{"formula": "NbLaBa₂O₆", "sg": "C2/m", "case": "+2% biaxial strain in the (001) plane, other dimensions held", "xc": "DFT (PBEsol)", "mean electron mass [m_e]": 0.80}
{"formula": "MoLa₂O₆", "sg": "I4̄2m", "xc": "DFT (PBEsol)", "remark": "doubtful", "mean electron mass [m_e]": 2.01}
{"formula": "MoBaS₄", "sg": "I4₁/a", "case": "-1% uniaxial strain along [001]", "xc": "r2SCAN meta-GGA", "mean electron mass [m_e]": 1.23}
{"formula": "phosgenite-type Pb₂CO₃Br₂", "case": "at 5 GPa", "xc": "DFT (PBEsol)", "mean electron mass [m_e]": 0.51}
{"formula": "ScAl2BP4", "sg": "P3m1", "xc": "DFT (PBE)", "mean electron mass [m_e]": 0.25}
{"formula": "Ti2Pt2GeSi", "sg": "P-4m2", "xc": "DFT (PBEsol)", "remark": "doubtful", "mean electron mass [m_e]": 0.54}
{"formula": "SnSi4Ge5", "sg": "Cm", "xc": "r2SCAN meta-GGA", "mean electron mass [m_e]": 0.25}
{"formula": "magnesium cobaltite", "sg": "Pmmn", "case": "-1.2% biaxial strain in the (100) plane", "xc": "r²SCAN+rVV10", "mean electron mass [m_e]": 1.15}
{"formula": "manganese thiophosphate", "sg": "C2/m", "case": "+1.5% uniaxial strain along [010]", "xc": "rev-vdW-DF2", "remark": "doubtful", "mean electron mass [m_e]": 1.82}
{"formula": "Sc3Ti2N3O4", "sg": "I-4m2", "xc": "DFT (PBEsol)", "mean electron mass [m_e]": 0.65}
{"formula": "ordered Sn₀.₃₇₅Si₀.₆₂₅", "sg": "C2/c", "case": "-2.4% uniaxial strain along [100]", "xc": "DFT (PBE)", "remark": "doubtful", "mean electron mass [m_e]": 0.14}
{"formula": "nickel phosphorus triselenide", "sg": "R3", "case": "-1.5% biaxial strain in the (0001) plane", "xc": "r²SCAN+rVV10", "mean electron mass [m_e]": 1.21}
{"formula": "GaAlN2", "sg": "P3m1", "case": "+1.5% uniaxial strain along [0001]", "xc": "DFT (PBE)", "mean electron mass [m_e]": 0.23}
{"formula": "MgPb2Zn3Se6", "sg": "P31m", "xc": "r2SCAN meta-GGA", "remark": "doubtful", "mean electron mass [m_e]": 0.29}
{"formula": "AgKGeS₃", "sg": "P2₁", "xc": "r2SCAN meta-GGA", "mean electron mass [m_e]": 0.45}
{"formula": "PbCsI₂Br perovskite", "sg": "P4/mmm", "xc": "r2SCAN meta-GGA", "mean electron mass [m_e]": 0.19}